When an O monovacancy next to 2 La substituted for 2 Hf near the interface of amorphous In2O3 capped with amorphous HfO2 (distance from interface 1 into the amorphous HfO2: 1.0 Å) is calculated with r²SCAN (remark: one site in one model; a metastable level in HSE06; involves a charge at which the stack's own anions bond to each other; the same calculation in HSE06 missed its lab check), the transition level above valence band of amorphous In2O3 (+2/+1) is 0.84 eV.